Simulation summary

[r²SCAN+D4] BaCdOSe (P63mc, No. 186), biaxially strained by +0.75% in the (0001) plane: calculated energy band gap = 2.11 eV
[PBEsol] B2Ba2CaO2Se4 (P-1, No. 2): electron band mass = 0.79 m0
[r²SCAN+D3(BJ)-ATM] Cl2La2O6SSe (Pm, No. 6): εs = 8.9
[MACE-MPA-0 (machine-learned potential)] AlLi2S2Se2Tl (C2, No. 5): formation enthalpy = -0.91 eV per atom
[r2SCAN] Ca2La4Pd3Pt3 (I4/mmm, No. 139): formation enthalpy = -0.94 eV per atom
[HSE06] Cd2ScGe (P4/mmm): mean density of states in a window of roughly ±0.2 eV centred on EF = 0.323 states/eV per atom, Hill-averaged shear modulus GH = 33.93 GPa, E_Hill = 87.87 GPa, elastic constant C11 = 127.6 GPa, elastic constant C12 = 67.93 GPa, elastic constant C13 = 46.27 GPa
[r2SCAN] K2RbBiF6 (R3) (remark: without LO-TO splitting): top zone-centre optical mode = 426 1/cm
[PBEsol] AuPd2Sn (I-4m2, No. 119): mean density of states in a window of roughly ±0.2 eV centred on EF = 0.402 states/eV per atom, mean Fermi velocity ⟨vF⟩ = 7.385 10⁵ m/s, directionally averaged bare plasma frequency = 6.084 eV, unscreened plasma energy in the basal plane = 5.675 eV, Drude plasma energy ħω_p along the c axis = 6.828 eV, orientationally averaged ρλ figure of merit = 10.83 10⁻¹⁶ Ω m²